First-principles data

Within GGA-PBEsol, the (010) surface of Cd4HgS4Se [Cm] (6.2 Å film) is found to have a γ_surf of 0.4 J/m².
Within r²SCAN+D3(BJ), the (11-20) surface of ZrTiB4 (zirconium titanium boride) [P6/mmm] (6.2 Å thick layer) is found to have a γ_surf of 4.2 J/m².
The (110) surface of RuRh3 intermetallic [P4/mmm] (7.5 Å thick layer) was studied in r2SCAN meta-GGA, where its γ_surf equals 2.8 J/m².
Within r²SCAN+D3(BJ)-ATM, the (001) surface of Sc3Zn4Al2 intermetallic [C2/m] (14.5 Å thick layer) is found to have a γ_surf of 1.4 J/m².
The (11-20) surface of BaReF6 (barium rhenium fluoride) [R-3m] (3.7 Å thick layer) was studied in HSE06 hybrid DFT, where its γ_surf equals 0.2 J/m².
The (001) surface of Pd8Al [I4/mmm] (3.9 Å film) was studied in MACE-MPA-0 (machine-learned potential), where its γ_surf equals 1.4 J/m².
Within HSE06 hybrid DFT, the (110) surface of TaIrZn2 intermetallic [F-43m] (8.7 Å thick layer) (remark: doubtful: it includes the strain energy of another functional's geometry) is found to have a γ_surf of 2.0 J/m².
Within GGA-PBEsol, the (110) surface of Mg3TaPd4 intermetallic [P4/mmm] (4.1 Å thick layer) is found to have a γ_surf of 1.6 J/m².
The (001) surface of TlIO4 [I41/a] (12.6 Å film) was studied in GGA-PBEsol, where its γ_surf equals 0.1 J/m².
The (11-20) surface of K5LiSb2 (potassium lithium antimonide) [R-3m] (11.9 Å thick layer) was studied in r2SCAN meta-GGA, where its γ_surf equals 0.3 J/m².
The (110) surface of TiPdNiAl intermetallic [F-43m] (10.6 Å thick layer) was studied in GGA-PBEsol, where its γ_surf equals 1.8 J/m².
The (110) surface of CaAuZn3 [Cmcm] (5.1 Å film) was studied in SevenNet-0 (machine-learned potential), where its γ_surf equals 0.6 J/m².
a (11-20)-oriented Sr2AsCl surface [R-3m] (6.7 Å thick layer) was studied in PET-OMat-S (machine-learned potential), where its γ_surf equals 0.6 J/m².
The (001) surface of K2PuCl6 [C2/m] (12.0 Å film) was studied in r2SCAN meta-GGA (remark: doubtful: it includes the strain energy of another functional's geometry), where its γ_surf equals 0.0 J/m².
The (100) surface of SrLaGe4 (strontium lanthanum germanide) [I-4m2] (11.2 Å thick layer) was studied in BEEF-vdW (remark: doubtful: it includes the strain energy of another functional's geometry), where its γ_surf equals 0.8 J/m².
The (101) surface of La4YGa5 intermetallic [P4/mmm] (14.4 Å thick layer) was studied in r²SCAN+SOC, where its γ_surf equals 1.2 J/m².